rutile TaO2, -2.4% (110) biaxial strain by r2SCAN meta-GGA → strain normal to the (110) plane 0.842 %
tetragonal Ba3Sc2Cu2O5S2 (I4/mmm), +1% (110) biaxial strain by r2SCAN meta-GGA → strain normal to the (110) plane -0.606 %
tetragonal CoNiIn12 (I4/mmm), +1.5% (110) biaxial strain by r2SCAN meta-GGA → strain normal to the (110) plane -1.503 %
ThCuPO (P4/nmm), +2% biaxial strain in the (110) plane by r2SCAN meta-GGA → strain normal to the (110) plane -1.502 %